Computed values

Cd3HgS3Se [Cm], (010) surface, 10.4 Å film by HSEsol -> theoretical direct gap E<sub>g</sub>,dir 2.128 eV
SrScPt<sub>2</sub>Zn [I-4m2, no. 119], Pt<sub>i</sub><sup>×</sup>, 25-atom cell, μ<sub>i</sub> = μ<sub>i</sub>(pure element) by hybrid DFT (HSE06) (remark: doubtful: it includes the strain energy of another functional's geometry) -> ΔE<sub>f</sub> 0.9 eV
Sb<sub>4</sub>As<sub>2</sub>SeS<sub>2</sub> [C2/m, no. 12] by SevenNet-l3i5 (machine-learned potential) (remark: doubtful: it relaxed to a cell whose proportions differ from the given one's by over 8%) -> aggregate shear-wave velocity V<sub>S</sub> 1.436 km s⁻¹, Θ<sub>D</sub> (elastic) 153.8 K
K<sub>2</sub>TlBr<sub>3</sub> [Immm, no. 71], (001) slab, 7.0 Å thick by LAK -> theoretical band gap E<sub>g</sub> 3.8 eV
In<sub>4</sub>GaAl<sub>3</sub>P<sub>8</sub> [Cm, no. 8], P<sub>In</sub><sup>×</sup> (site 2 of 3), 32-atom cell, μ<sub>i</sub> = μ<sub>i</sub>(pure element) by BEEF-vdW (remark: doubtful: it includes the strain energy of another functional's geometry) -> ΔE<sub>f</sub> 2.0 eV
thortveitite-type In<sub>2</sub>Si<sub>2</sub>O<sub>7</sub>, S<sub>O</sub> (site 3 of 3), 1 in every 28 substituted by HISS (remark: doubtful: the cell isn't fully relaxed) -> theoretical max. energy gap near E<sub>F</sub> 4.700 eV, theoretical energy gap between occupied and unoccupied states 4.700 eV
ScNiF<sub>5</sub> [C2/c, no. 15] by DFT (r2SCAN) (remark: not the ground state) -> highest spin magnetic moment among all atomic sites 1.764 Bohr magnetons
Ta<sub>4</sub>Ir<sub>5</sub>Zn [P4/mmm, no. 123], Ir<sub>Ta</sub><sup>×</sup> (site 2 of 2), supercell of 40 atoms by r²SCAN+SOC -> N(E) within ~0.4 eV of E<sub>F</sub> 0.658 states/eV per atom
CaCo2Si2N [I4/mmm] by DFT (LDA) -> N(E) within ~0.2 eV of E<sub>F</sub> 0.607 states/eV per atom
YScCu [P4/nmm], (100) surface, 11.1 Å film by PET-OMAD-S (machine-learned potential) -> E<sub>surf</sub> 1.2 J/m²
La<sub>6</sub>ZnIn [I4/mmm, no. 139], (100) slab, 10.6 Å thick by DFT (r2SCAN) -> N(E) within ~0.2 eV of E<sub>F</sub> 1.113 states/eV per atom
Sc<sub>2</sub>PBi [R-3m, no. 166], Hf<sub>Sc</sub>, 1 in every 14 substituted by vdW-DF-cx -> N(E) within ~0.4 eV of E<sub>F</sub> 0.421 states/eV per atom
Ag<sub>2</sub>HgSiSe<sub>2</sub>Te<sub>2</sub> [C2, no. 5], Cu<sub>i</sub><sup>×</sup>, 32-atom cell, μ<sub>i</sub> = μ<sub>i</sub>(pure element) by DFT (r2SCAN) (remark: doubtful) -> ΔE<sub>f</sub> 1.1 eV
TaGeTe<sub>4</sub> [Cmc2<sub>1</sub>, no. 36] by HSE06+D3(BJ) (remark: doubtful: it includes the strain energy of another functional's geometry) -> E<sub>f</sub> -0.2 eV/atom
ScIn<sub>3</sub>GaN<sub>5</sub> [R3m, no. 160], V<sub>In</sub><sup>×</sup> (site 2 of 3), supercell of 30 atoms by DFT (r2SCAN) -> mean outward relaxation of the nearest neighbours around the defect 0.148 Å, maximum host-atom displacement 0.216 Å
MoWTl2O8 [Immm] by DFT (r2SCAN) -> density 8.566 g/cm3, avg. NN distance r<sub>NN</sub> 1.971 Å, a-axis lattice constant 6.249 Å, b lattice parameter 7.055 Å, cell length c 7.181 Å, avg. distance from Mo to its 6 NNs 2.008 Å
La<sub>4</sub>PSe<sub>2</sub>S [I4/mmm, no. 139] by DFT (PBEsol) -> volume 26 Å3/atom
K<sub>3</sub>F<sub>2</sub>Br [Immm, no. 71], (100) slab, 12.8 Å thick by HSE12 -> theoretical band gap E<sub>g</sub> 5.1 eV
BaPtSi<sub>3</sub> [I4mm, no. 107], (100) slab, 8.8 Å thick by GAM (remark: doubtful: it includes the strain energy of another functional's geometry) -> E<sub>surf</sub> 0.7 J/m²
Pb2HgS3 [C2/m], (001) surface, 12.0 Å film by LAK (remark: doubtful: it includes the strain energy of another functional's geometry) -> E<sub>surf</sub> 0.2 J/m²
Cd<sub>3</sub>ZnSn<sub>2</sub>O<sub>8</sub> [Imm2, no. 44] by DD-r²SCANH -> theoretical max. energy gap near E<sub>F</sub> 2.903 eV, theoretical energy gap between occupied and unoccupied states 2.903 eV
Ti<sub>4</sub>NiAgAl<sub>6</sub> [Imm2, no. 44], V<sub>Al</sub><sup>×</sup> (site 3 of 6), supercell of 24 atoms by optB86b-vdW -> N(E) within ~0.4 eV of E<sub>F</sub> 0.822 states/eV per atom
RhPt<sub>2</sub>Zn [Cmmm, no. 65], Zn<sub>Pt</sub><sup>×</sup>, supercell of 32 atoms by hybrid DFT (HSE06) -> N(E) within ~0.4 eV of E<sub>F</sub> 0.529 states/eV per atom
BaCdO<sub>2</sub> [Pnma, no. 62], (001) slab, 6.0 Å thick by DFT (PBEsol) -> theoretical direct gap E<sub>g</sub>,dir 1.809 eV